DFT results

Calculations on CoH6RbZn (P312) with DFT-HSE06 yield a calculated electronic band gap of 3.17 eV.
Calculations on TiNb2CrN4 (R3m) with HSE12s yield a calculated electronic band gap of 0.00 eV.
With HISS, we obtain for TaRuCoGa (F-43m) (+2% biaxial strain in the (111) plane) a calculated electronic band gap of 0.00 eV.
With BEEF-vdW, we obtain for BaIn4GeSi2 (P4/mmm) (on the lattice of BaMg4GeSi2) a calculated electronic band gap of 0.00 eV.
Calculations on Ni6Ta7 (R-3m) with DFT-HSE06 yield a calculated electronic band gap of 0.00 eV.
Calculations on S7Sn3TeZr (P3m1) (uniaxial [1-100] strain of +1.6%, laterally clamped) with DFT-HSE06 yield a calculated electronic band gap of 0.00 eV.
With DFT-PBEsol, we obtain for GeIrLa2 (P2_1/m) a calculated electronic band gap of 0.00 eV.
Calculations on ordered Hg0.75Zn0.25Te (Fmm2) with DFT-HSE06 yield a calculated electronic band gap of 0.41 eV.
With DFT (LDA), we obtain for TiSiC2 (P63mc) (+3.6% shear strain between [0001] and [11-20]) a calculated electronic band gap of 0.94 eV.
With HSEsol, we obtain for AgHf (P4/nmm) a calculated electronic band gap of 0.00 eV.
With B1WC, we obtain for AlCu2Se4Tl (Fmm2) a calculated electronic band gap of 0.37 eV.
With revTPSS, we obtain for ordered Cd0.2Zn0.8S0.4Se0.6 (Imm2) a calculated electronic band gap of 1.34 eV.
Calculations on ordered Mg0.125Cd0.5Zn0.375Se (P3m1) (at the lattice parameters of MgCd4Zn3S8) with CAM-B3LYP yield a calculated electronic band gap of 4.66 eV.
With DFT-PBEsol, we obtain for ordered Cu3VS2Te0.5Se1.5 (Cm) ((001) plane strained biaxially by +0.5%) a calculated electronic band gap of 0.73 eV.
With DFT-HSE06, we obtain for AuCuMg3Y2 (C2) (atomic ordering with Amm2 symmetry) a calculated electronic band gap of 0.00 eV.
Calculations on CdO (cadmium oxide) (P4_2/mmc) with DFT-r2SCAN yield a calculated electronic band gap of 0.00 eV. When CdO (Fm-3m) is measured, the optical gap is 2.2 eV.